First-principles data

## amorphous La29Ti26Ta24Si21 oxide
r2SCAN with HSE06's shift results
remark: a learned potential made the glass
calculated E_g (Tauc): 4.502 eV
refractive index at 633 nm: 2.048

## amorphous GeTe (atomic ratio Ge:Te = 41:59)
r2SCAN with HSE06's shift results
remark: a learned potential made the glass; this method failed a lab check: Tauc gap, between like materials
calculated E_g (Tauc): 0.403 eV

## amorphous Si–Hf–Al–O (13.3 at.% Si, 11.9 at.% Hf, 9.8 at.% Al and 65 at.% O)
r2SCAN with HSE06's shift results
remark: a learned potential made the glass
calculated E_g (Tauc): 6.065 eV
refractive index at 633 nm: 1.725

## amorphous In31Sn27Zn25W17 oxide
r2SCAN with HSE06's shift results
remark: a learned potential made the glass
calculated E_g (Tauc): 3.235 eV
refractive index at 633 nm: 2.065

## amorphous Si51Ca49 oxynitride with 34% N
r2SCAN with HSE06's shift results
remark: a learned potential made the glass
calculated E_g (Tauc): 4.840 eV
refractive index at 633 nm: 1.801

## amorphous Si–Mg–K–Zn–O (21.5 at.% Si, 11.4 at.% Mg, 5.3 at.% K, 2.4 at.% Zn and 59.4 at.% O)
r2SCAN with HSE06's shift results
remark: a learned potential made the glass
calculated E_g (Tauc): 5.409 eV
refractive index at 633 nm: 1.541

## amorphous Si–Ca–Zr–O–N (26.1 at.% Si, 9.4 at.% Ca, 5.3 at.% Zr, 33.2 at.% O and 26 at.% N)
r2SCAN with HSE06's shift results
remark: a learned potential made the glass
calculated E_g (Tauc): 3.705 eV
refractive index at 633 nm: 1.909

## amorphous Si–Al–Ti–O (23.5 at.% Si, 7.6 at.% Al, 3.5 at.% Ti and 65.4 at.% O)
r2SCAN with HSE06's shift results
remark: a learned potential made the glass
calculated E_g (Tauc): 4.913 eV
refractive index at 633 nm: 1.549

## amorphous Si–B–Y–O–N (17.7 at.% Si, 13 at.% B, 11.3 at.% Y, 30.1 at.% O and 27.8 at.% N)
r2SCAN with HSE06's shift results
remark: a learned potential made the glass
calculated E_g (Tauc): 4.432 eV
refractive index at 633 nm: 1.891

## amorphous Si–Ca–Y–O (24.3 at.% Si, 8.1 at.% Ca, 4.4 at.% Y and 63.2 at.% O)
r2SCAN with HSE06's shift results
remark: a learned potential made the glass
calculated E_g (Tauc): 6.654 eV
refractive index at 633 nm: 1.607

## amorphous Ge9Se75S16
r2SCAN with HSE06's shift results
remark: a learned potential made the glass; this method failed a lab check: Tauc gap, between like materials
calculated E_g (Tauc): 1.718 eV

## amorphous Si68Sr32 oxynitride with 68% N
r2SCAN with HSE06's shift results
remark: a learned potential made the glass
calculated E_g (Tauc): 4.337 eV
refractive index at 633 nm: 1.905

## amorphous GeSbTe (atomic ratio Ge:Sb:Te = 23:37:40)
r2SCAN with HSE06's shift results
remark: a learned potential made the glass; this method failed a lab check: Tauc gap, between like materials
calculated E_g (Tauc): 0.308 eV

## amorphous GaSe (atomic ratio Ga:Se = 8:92)
r2SCAN with HSE06's shift results
remark: a learned potential made the glass; this method failed a lab check: Tauc gap, between like materials
calculated E_g (Tauc): 1.351 eV

## amorphous GeSbTeS (atomic ratio Ge:Sb:Te:S = 33:26:30:11)
r2SCAN with HSE06's shift results
remark: a learned potential made the glass; this method failed a lab check: Tauc gap, between like materials
calculated E_g (Tauc): 0.330 eV

## amorphous Ta–Si–La–Hf–O (15 at.% Ta, 8 at.% Si, 6.1 at.% La, 2.9 at.% Hf and 68.2 at.% O)
r2SCAN with HSE06's shift results
remark: a learned potential made the glass
calculated E_g (Tauc): 5.130 eV
refractive index at 633 nm: 1.932